DFT-PBEsol run on rock-salt InSe finished: mean atomic volume = 24.5 Å³ per atom
r2SCAN+rVV10 run on MgGeSe2 in P63mc, hexagonal finished: harmonic average of the effective mass of holes over crystal directions = 0.763 m_e
DFT-PBEsol run on Nb3AuN in Pm-3m, cubic (remark: without LO-TO splitting) finished: top zone-centre optical mode = 648 cm^-1
DFT-r2SCAN run on PbHg2S3 in Cc, monoclinic, on the lattice of CdHg2S3 finished: average nearest-neighbor distance ⟨dNN⟩ = 2.439 Å